{"formula": "W2Fe4ZnSn intermetallic", "sg": "No. 166", "case": "spin-restricted", "xc": "r²SCAN", "remark": "doubtful: it includes the strain energy of another functional's geometry", "energy relative to the ferromagnetically initialized state [meV per Fe atom]": 234.2}
{"formula": "iron niobium telluride FeNbTe3", "sg": "No. 11", "case": "spin-restricted", "xc": "GGA-PBE", "remark": "doubtful: it includes the strain energy of another functional's geometry", "energy relative to the ferromagnetically initialized state [meV per Fe atom]": 485.4}
{"formula": "FeSn2 intermetallic", "sg": "No. 140", "case": "spins antiparallel between neighbouring (100) planes", "xc": "WC", "remark": "doubtful: it includes the strain energy of another functional's geometry", "energy relative to the ferromagnetically initialized state [meV per Fe atom]": -33.77}
{"formula": "lead iron tantalum oxide Pb2FeTaO6", "sg": "No. 225", "case": "spin-restricted", "xc": "r²SCAN", "energy relative to the ferromagnetically initialized state [meV per Fe atom]": 1442}
{"formula": "iron niobium oxide FeNbO4", "sg": "No. 65", "case": "spins antiparallel between neighbouring (110) planes", "xc": "LAK", "remark": "doubtful: it includes the strain energy of another functional's geometry", "energy relative to the ferromagnetically initialized state [meV per Fe atom]": -26.44}
{"formula": "scandium iron germanide ScFeGe", "sg": "No. 189", "case": "spin-restricted", "xc": "GGA-PBEsol", "remark": "doubtful: it includes the strain energy of another functional's geometry", "energy relative to the ferromagnetically initialized state [meV per Fe atom]": 49.48}
{"formula": "FePO4", "sg": "Cmcm", "case": "no spin", "xc": "rSCAN", "remark": "doubtful: it includes the strain energy of another functional's geometry", "energy relative to the ferromagnetically initialized state [meV per Fe atom]": 1656}
{"formula": "C2/c FeSiO3 clinopyroxene", "case": "spin-restricted", "xc": "revTPSS", "remark": "doubtful: it includes the strain energy of another functional's geometry", "energy relative to the ferromagnetically initialized state [meV per Fe atom]": 1182}
{"formula": "β-FeB", "sg": "Pnma", "case": "spins alternating (010) planes", "xc": "r²SCAN", "remark": "doubtful: it includes the strain energy of another functional's geometry", "energy relative to the ferromagnetically initialized state [meV per Fe atom]": 81.97}
{"formula": "strontium iron oxide SrFeO2", "sg": "No. 123", "case": "spin-restricted", "xc": "LDA", "remark": "doubtful", "energy relative to the ferromagnetically initialized state [meV per Fe atom]": 379.0}
{"formula": "iron boride Fe2B", "sg": "No. 140", "case": "spin-restricted", "xc": "LDA", "energy relative to the ferromagnetically initialized state [meV per Fe atom]": 52.98}
{"formula": "CsFe2SiAs", "sg": "No. 107", "case": "spins antiparallel between neighbouring (110) planes", "xc": "optB88-vdW", "remark": "doubtful: it includes the strain energy of another functional's geometry", "energy relative to the ferromagnetically initialized state [meV per Fe atom]": 96.86}
{"formula": "cubic perovskite SrFeO3", "sg": "Pm-3m", "case": "spins alternating (111) planes", "xc": "PW91", "remark": "doubtful: it includes the strain energy of another functional's geometry", "energy relative to the ferromagnetically initialized state [meV per Fe atom]": 256.3}
{"formula": "L12 Fe3Al", "sg": "Pm-3m", "case": "no spin", "xc": "AM05", "remark": "doubtful: it includes the strain energy of another functional's geometry", "energy relative to the ferromagnetically initialized state [meV per Fe atom]": 312.9}
{"formula": "iron antimonide FeSb", "sg": "No. 194", "case": "spin-restricted", "xc": "LDA", "remark": "doubtful: it includes the strain energy of another functional's geometry", "energy relative to the ferromagnetically initialized state [meV per Fe atom]": 54.25}
{"formula": "FeIn2S4", "sg": "Fd-3m", "case": "no spin", "xc": "GGA-PBE", "remark": "doubtful: it includes the strain energy of another functional's geometry", "energy relative to the ferromagnetically initialized state [meV per Fe atom]": 1068}